Calculated properties

[r²SCAN+rVV10] tetragonal sodium tantalum oxide: total magnetic moment per atom = 0.00 μB/atom
[HSE] Bi2NiO6 (P4_2/mnm): total magnetic moment per atom = 0.00 μB/atom